At the HSE06 level, Si on Ga's site with added H near the interface of Al2O3 on Al0.25Ga0.75N(0001) (distance from interface 1 3.4 Å, within Al0.25Ga0.75N, (0001) Ga-face in contact with Al2O3) (remark: one site in one model; not checked against measurements) shows a binding energy (positive if bound) relative to interstitial H 5.0 Å into the Al0.25Ga0.75N (Fermi level at the CBM of Al0.25Ga0.75N) of 0.49 eV.
At the r²SCAN level, O on N's site with added H near the interface of pseudomorphic Al0.25Ga0.75N on GaN(0001) (3.4 Å into the Al0.25Ga0.75N from interface 1, the Ga face, (0001), of GaN against Al0.25Ga0.75N) (remark: one site in one model; its depth differs with its charge; not checked against measurements) shows a binding energy (positive if bound) relative to interstitial H 5.0 Å into the Al0.25Ga0.75N (Fermi level at the VBM of GaN) of -0.19 eV and a binding energy (positive if bound) relative to interstitial H 5.0 Å into the Al0.25Ga0.75N (Fermi level at mid-gap of GaN) of -0.19 eV.